Calculated properties

Q: What does PBE give for a (001)-oriented surface of FeB (Cmcm, #63) (t_film = 5.9 Å)?
A: The net magnetic moment μ is 0.73 μ_B/atom.